Calculated properties

| crystal | symmetry | theory | density [g/cm³] | mean distance to the nearest neighbour [Å] | lattice constant a [Å] | lattice constant c [Å] | mean distance from the Ti site to its 6 nearest neighbours [Å] |
|---|---|---|---|---|---|---|---|
| WTi2S2Se2Te2 | P3m1 | r2SCAN+rVV10 | 6.125 | 2.566 | 3.409 | 40.77 | 2.638 |